Simulation summary

[ωB97M-V//ωB97X-D3(BJ)] gas-phase silylation Mo(CH2CHCH2)Cp(CO)2 + SiH2Cl2 → Mo(SiHCl2)Cp(CO)2 + CH3CHCH2: Eckart tunneling factor at the highest transition state (100 °C) = 1.1, Eckart tunneling factor at the highest transition state (200 °C) = 1.1, Eckart tunneling factor at the highest transition state (300 °C) = 1.1, Eckart tunneling factor at the highest transition state (400 °C) = 1
[ωB97M-V//ωB97X-D3(BJ)] the gas-phase protolysis SiH2IOCH3 + CH3OH → SiH2(OCH3)2 + HI: Eckart tunneling factor at the highest transition state (100 °C) = 1, Eckart tunneling factor at the highest transition state (200 °C) = 1, Eckart tunneling factor at the highest transition state (300 °C) = 1, Eckart tunneling factor at the highest transition state (400 °C) = 1
[ωB97M-V//ωB97X-D3(BJ)] gas-phase ligand exchange Ir(CH2CHCHCH2)Cp + AlCl3 → Ir(CH2CHCHCH2)Cl + AlCpCl2: Eckart tunneling factor at the highest transition state (100 °C) = 1, Eckart tunneling factor at the highest transition state (200 °C) = 1, Eckart tunneling factor at the highest transition state (300 °C) = 1, Eckart tunneling factor at the highest transition state (400 °C) = 1